Crystal & Symmetry & Theory & Volume [Å³ per atom] \\
\hline
Mg$_{2}$PbSe$_{2}$S & No. 36 & PBEsol & 28.0 \\